First-principles data

CoNiCd2Sb8 [P-1]
functional: WC
N(E) within ~0.4 eV of E_F: 0.580 states/eV per atom
ΔH_mix relative to NiCdSb4 (P21/c) and CoCdSb4 (P21/c): -0.048 meV per atom

W4Ag [I4/mmm], (110) surface, 9.1 Å film
functional: PBEsol
theoretical band gap: 0.00 eV

ordered GaSe0.5S0.5 [P-6m2, #187], neutral Se-on-Ga antisite defect (Se_Ga) (next to 1 Ga and 3 S), 32 atoms per supercell
functional: PBE+D3(BJ)
average outward breathing displacement of the defect's nearest neighbours: 0.214 angstrom
max. displacement of host atoms: 0.860 angstrom

Ga4SnSiO10 [Amm2], neutral O vacancy (site 4 of 6), 48-atom cell
functional: PBEsol
average outward breathing displacement of the defect's nearest neighbours: -0.043 angstrom
max. displacement of host atoms: 0.643 angstrom

Ag3Zn [C2/m], (010) surface, 8.5 Å film
functional: LDA
mean distance to the closest neighbouring atom: 2.630 angstrom
slab thickness between the outermost nuclei: 7.032 angstrom
shortest interatomic contact: 2.581 angstrom

FeCoPdNi [Pmmm, #47]
functional: optB86b-vdW
N(E) within ~0.4 eV of E_F: 0.843 states/eV per atom
electron spin polarization in an energy window around E_F: -54.52 %
max. atomic spin moment m_s: 2.850 μB

CuPt(110) surface [P4/mmm, #123], slab thickness = 7.8 Å
functional: MEAM (force field)
surface energy: 2.01 J/m^2

D03 Fe3Ga(110) surface, slab thickness = 8.0 Å
functional: PBEsol
N(E) within ~0.2 eV of E_F: 0.936 states/eV per atom
electron spin polarization in an energy window around E_F: -42.12 %
max. atomic spin moment m_s: 2.480 μB

ZrO2 [Pca21], (100) surface, 10.6 Å film
functional: PBEsol
ionization potential (IP): 7.12 eV

ordered Ga0.5Al0.5P(11-20) surface [P3m1, #156], slab thickness = 7.8 Å
functional: HSE06@PBE
ionization potential (IP): 6.15 eV

AgInGe2O6(11-20) surface [R-3, #148], slab thickness = 7.8 Å
functional: HSE06@PBE
ionization potential (IP): 7.68 eV

TaWS3Se [P3m1], Sb substituting for Se, 1 in 4
functional: r²SCAN+D3(BJ)
lattice parameter a: 3.291 angstrom
c: 12.51 angstrom
average distance from the impurity site to the 3 nearest atoms: 2.771 angstrom
relative change in volume per atom: 1.366 %

rhenium(0001) surface [P63/mmc, #194], slab thickness = 11.2 Å
functional: PBEsol
surface energy: 3.34 J/m^2

AuPdZn2(110) surface [Fm-3m, #225], slab thickness = 8.8 Å
functional: PBEsol
remark: doubtful
N(E) within ~0.2 eV of E_F: 0.382 states/eV per atom

TaN [P-62m], (10-10) surface, 15.0 Å film
functional: PBEsol
vacuum work function: 3.92 eV
measured: TaN (phase not stated): work function 4.3 eV (film, approximate, gate metal)

MgPb3I8 [P2/m, #10]
functional: PET-OMat-S+D3(BJ) (machine-learned potential)
remark: without LO-TO splitting
top zone-centre optical mode: 216 1/cm

TiMoS3Se [P3m1, #156], neutral interstitial H atom (H_i), 24 atoms per supercell
functional: rSCAN
remark: doubtful: the average over energy may be far from the value at the Fermi level itself, and can even change the other way
N(E) within ~0.4 eV of E_F: 0.184 states/eV per atom

BiSbSeTe2, neutral Te vacancy defect (Vac_Te) (next to 2 Bi and 1 Sb) in a sheet, 20 atoms per supercell
functional: PW91
remark: doubtful
CBM depth below vacuum: 4.40 eV

magnesium germanium nitride(11-20) surface [P3m1, #156], slab thickness = 6.4 Å
functional: SCAN
ionization potential (IP): 5.29 eV

SnPbSSe [R3m], neutral Pb-on-S antisite, 28-atom cell, from the pure elements
functional: optB88-vdW
remark: doubtful: it includes the strain energy of another functional's geometry
formation energy: 3.14 eV

MgZn2S2Se [P3m1, #156]
functional: PBEsol
remark: without LO-TO splitting
top zone-centre optical mode: 356 1/cm

cubic lithium bismuthide
functional: HSEsol
theoretical widest gap in the density of states around E_F: 0.833 eV
theoretical ε(lowest unoccupied) − ε(highest occupied): 0.833 eV
measured: band gap 0.7 eV (thermal gap)

ordered Mg0.5Hg0.5Se0.5Te0.25S0.25 [Pm, #6]
functional: r2SCAN
hole effective mass (harmonic mean over directions): 0.195 m₀

bismuth telluride [R-3m, #166], 2D sheet, N = 2 layers
functional: PBE+D3(BJ)
CBM depth below vacuum: 4.41 eV
measured: Bi2Te3 (R-3m): electron affinity 5.2 eV